ωB97M-V/SMD//B3LYP-D4 with no outer waters predicts that the [RuF(OH)(H2O)4]2+ cation in aqueous media (octahedral triplet, two unpaired electrons) has an IAO partial charge of Ru of 1.76 e, an IAO-derived charge of ligand F of -0.58 e, a mean IAO partial charge on the H₂O ligands of 0.28 e, a net charge of the coordinated OH group in the intrinsic atomic orbital basis of -0.29 e, an IAO partial charge of the most positively charged hydrogen atom of 0.463 e and an integrated spin density on Ru of 1.56.
r2SCAN+rVV10 predicts that the etch step (*Si)SiF3 + HCl(g) → *SiH + SiClF3(g) (HCl breaking the last Si-Si back bond; once the site has reacted with 2 F2) on Si(111) with a single fluorine atom chemisorbed on each first-layer silicon atom (1.15 nm² supercell) (remark: an adsorbed atom starts beneath the surface; may include the relief of strain in an etched pit; other bonds change too; the product probably lies well above its usual form) has an interatomic distance between the newly bonded Si and H atoms in the product of 1.51 Å.
HSE06 on r2SCAN geometries predicts that an O atom (bonded to 1 In and 3 Zn; 3.39 Å from the defect) at interstitial H (charge +1; as a hydroxyl; nearest metals In at 2.5 Å, Zn at 2.5 Å, Zn at 2.5 Å, Ga at 2.7 Å and Ga at 3.0 Å) in amorphous In-Ga-Zn oxide (In:Ga:Zn = 3:1:2) (remark: such values missed their lab check; a learned potential made the glass) has a nuclear quadrupole coupling constant C_Q of ¹⁷O of 2.70 MHz.
TASK on r2SCAN geometries gives SnO2 (P42/mnm) with Hf on 4.17% of the Sn sites (1.1×10²¹ cm⁻³) (periodic array of neutral dopants, at the undoped r2SCAN lattice, no spin-orbit coupling) (remark: not checked against measurements) a v_doped/v_undoped (conduction band velocity, supercell folding corrected, at the filling level for one electron per dopant) of 0.96, an unfolded CB spectral weight at E_F assuming 1 e⁻ per dopant of 96 %, a Hf character of the CB (at E_F for 1 e⁻ per dopant) of 0.5 % and a replaced-atom character of the undoped conduction band at the energy corresponding to a filling of one electron per dopant of 2.3 %.
r2SCAN predicts that an In atom (bonded to 5 O; 3.87 Å from the defect) at interstitial H (charge +1; as a hydroxyl; nearest metals Ga at 2.4 Å, In at 2.7 Å, Ga at 3.0 Å, Ga at 3.0 Å and In at 3.1 Å) in a-In-Ga-O (cation ratio In:Ga = 1:1) (remark: not checked against measurements; a learned potential made the glass; without the cell's charged background, about 0.2 eV higher per unit of positive charge; with the core hole its sign may differ) has an In 1s binding energy shift in the initial-state approximation, relative to the In mean in the pristine film of 0.53 eV and an initial-state contribution to the In 1s binding energy shift, referenced to the same atom with no defect present of 0.29 eV.
rev-vdW-DF2 predicts that SiH4* dissociation to SiH3* + H* on Br/Mo(110) with 3.6 Br atoms/nm² (1.12 nm² surface supercell) (remark: this method missed its lab check on clean surfaces' barriers) has an E_a,app (from the gas-phase reactant) of -2.14 eV.
one-shot HSE06 on r2SCAN+rVV10 orbitals and geometries gives a free-standing (101) film of 7 cation layers cut from rutile (P42/mnm) TiO2 (bare) (remark: not checked against measurements) a surface energy per unit area (mean of both faces) of 1.1 J/m2.
LAK + a wind-force scattering model gives the In solute–vacancy exchange jump into a neighboring Ag site of cubic Ag (Fm-3m) (jump distance 2.9 Å, fractional displacement (0, 0.5, 0.5)) (remark: the same calculation in r2SCAN missed its lab check) an electron-wind coefficient K = Z*_wind ρ for current along the jump (negative for a push along the electron flow) of -328 μΩ-cm.
transition-state theory on r2SCAN+rVV10 gives bis(ethylcyclopentadienyl)ruthenium adsorbed on a full inhibitor layer of methanesulfonic acid (bound by MeSO3H → CH3SO3* + ½ H2; 5.7 per nm²), less one molecule per cell, on bare Ru(0001) (1.57 nm² cell, gas at 10 Pa) (remark: not checked against measurements; with estimated vibrations) a log10(equilibrium coverage) of the molecularly adsorbed species at 250 °C, as a fraction of sites and with reactions neglected of -6.9.
ωB97X-D3(BJ) predicts that the gas-phase reaction MoO2Br2 + Si(OOH)(OSiH3)3 → MoO(OOSi(OSiH3)3)(OH)Br2 (second reactant: a molecular model of a hydroperoxide; surface modeled: silica) (remark: the new group bends back onto the metal, which a surface may not allow) has a ΔS_r(T = 298 K, P = 1 bar) of -226.1 J/(mol K) and a zero-point vibrational energy contribution to the heat of reaction of 4.0 kJ/mol.
B2GP-PLYP-D3(BJ)//ωB97X-D3(BJ) predicts that the appearance of H⁺ from gaseous MoH2Cl4 under electron impact (co-products: MoHCl4 + 2 e⁻) (remark: not checked against measurements; the neutral has a lower form) has a thermodynamic threshold energy at 0 K of 15.11 eV.
r2SCAN predicts that V(Al) in orthorhombic Al2Ti (Cmmm) (axes labelled so that a is shorter than b) (remark: not checked against measurements) has a saddle-point volume minus initial-state volume for a jump along b of 2.6 Å³, a ν_0 (Vineyard), b-axis hop of 11 THz and a modulus of the imaginary phonon frequency at the saddle-point configuration, jump along [010] of 5.1 THz.
RPBE + Boltzmann transport with electron-phonon scattering gives Li2PdSb (F-43m) (remark: the same calculation in r2SCAN missed its lab check) a phonon-limited electrical resistivity at 295 K of 17.0 μΩ-cm and an electron mean free path λ at 295 K, from the ρλ product and the phonon-limited resistivity of 7.09 nm.
B3LYP-D4/C-PCM gives the intermediate in the aqueous cleavage of the Si-O bond of Si(OSiH3)F2-OSiH3 (a cluster model of SiO2) by water (helped by NH3) (3 further explicit waters, etchant at 1 mol/L, associative path; at this point: adduct) a r(Si–O_leaving) of 1.676 Å.
RPBE predicts that O2 adsorbed on bare CoSi2(111), ending in a Si-Co-Si trilayer (coverage 0.91 per nm², reacted: split into 2 × O (on Si), 1 O-O bond opened) (remark: not checked against measurements; other products may be lower) has a ΔE_ads, reactive, from the gas phase (exothermic < 0) of -4.79 eV.
HSE06 on r2SCAN geometries predicts that an In atom (bonded to 6 O and 1 H; to 6 O without the defect; 2.10 Å from the defect) at interstitial H (charge -1; as H on metal; nearest metals In at 1.8 Å, In at 2.1 Å, In at 2.7 Å, Zn at 3.1 Å and Zn at 3.4 Å) in amorphous In-Zn oxide (In:Zn = 2:1) (remark: such values missed their lab check, which had only other elements; a learned potential made the glass; usually not the lowest form at this charge) has a ¹¹⁵In quadrupole coupling C_Q (eQV_zz/h) of 171 MHz.
ωB97M-V/C-PCM//B3LYP-D4 predicts that Ga–O scission by H3PO4(aq) in a cluster model of In, Ga, Zn or Sn oxide such as IGZO or ITO (Ga(OH)2(H2O)–OSn(OH)3) (3 extra explicit H2O, [etchant] = 1 M, incoming ligand coordinates to the metal first) (remark: this method missed its lab check; rough, as its top isn't a saddle; the metal has fewer neighbors than in many solids, so may react far more easily than its film; the metal may hold too few waters; ωB97M-V's barriers on metals are below measured ones; forms with a further bridge, which can be much lower, were left out) has an overall free-energy barrier ΔG‡ (25 °C, largest climb from the reactants or any earlier minimum) of 30.9 kJ/mol and a base-10 logarithm of the per-bond Eyring rate in s⁻¹ at 25 °C and an etchant concentration of 1 mol L⁻¹ of 7.4.
ωB97X-D3(BJ) gives gaseous AlMe2(OSiMe3)⁺ (doublet, cation of: dimethyl(trimethylsiloxo)aluminium) a shortest center-to-ligand Al-C distance of 1.930 Å, a center-to-ligand d_max(Al–C) of 2.207 Å, an internuclear separation R(Al–O) of 1.625 Å, an angle between two Al–C bonds of 105 deg, a smallest C–Al–O valence angle of 108 deg and a ∠(C–Al–O)_max of 147 deg.
HSE06 gives an In atom (bonded to 6 O at 2.12 to 2.28 Å; 6.6 Å into the amorphous In3GaZn2O8 from the interface) in a stack of amorphous Al2O3/amorphous In3GaZn2O8 heterostructure (remark: one small model of the interface) an In IAO charge (ground state) of 1.17 e.
optB88-vdW//rev-vdW-DF2 gives an adlayer of CO on Si-terminated tetragonal WSi2(112) (1.24 nm² cell) (remark: not checked against measurements) a coverage-averaged adsorption energy at 0.8/nm², per adsorbate, negative when stable of -0.82 eV.
r2SCAN+rVV10 on rescaled rev-vdW-DF2 geometries predicts that P substituting for one Ti atom 4.2 Å beneath the Si-terminated (021) surface of C49-TiSi2 (axes a < c < b, P relaxes off the site) (remark: the same calculation in rev-vdW-DF2 missed its lab check on pure metals; the real surface would probably be partly covered by its own adatoms) has a formation energy of substitutional P at the Ti site relative to PH3(g) − 3/2 H2(g) and Ti(s) of 4.34 eV.
HSE06 on r2SCAN geometries predicts that a Ga atom (neighbours O at 1.82, 1.83 and 1.85 Å; nearest metal Ga at 2.91 Å; 1.92 Å from the defect) with the most spin in its sphere at an O vacancy (charge +1; the missing O was bonded to 2 Ga and 1 Zn; nearest metals Ga at 1.6 Å, Ga at 1.9 Å, Zn at 2.1 Å, Zn at 3.8 Å and Ga at 3.8 Å) in amorphous In-Ga-Zn-O (In:Ga:Zn = 1:3:2) (remark: not checked against measurements; a learned potential made the glass; this method's Ga and In couplings were 30 to 70% too small in two measured radicals; the isotropic part lacks core polarization; this form is never the stable one in HSE06) has an A_iso(⁶⁹Ga) of 1125 MHz, a ⁶⁹Ga principal HFCC (smallest in magnitude) of 1063 MHz, a principal ⁶⁹Ga HFCC (middle in magnitude) of 1066 MHz and a principal value of A(⁶⁹Ga) with the largest magnitude of 1248 MHz.
PBEsol gives La,Nb-codoped polar orthorhombic HfO2 (Pca2₁) with 3.12% La and 3.12% Nb on the cation sites (cell and ions relaxed to zero stress, single Hf30LaNbO64 SQS cell) (remark: not checked against measurements) a tr(ε_∞)/3 of 5.20.
r2SCAN+rVV10 gives Te-doped anatase TiO2 (4 Te replacing Ti per 8 f.u.) (one quasi-random realization, no residual stress) (remark: this method missed its lab check; functionals give different forms of the rutile cell; the anatase cell is partly reconstructed; functionals give different forms of the anatase cell; these methods wrongly put other TiO2 phases below rutile) an E_rel (rutile reference) of -67.5 meV per formula unit.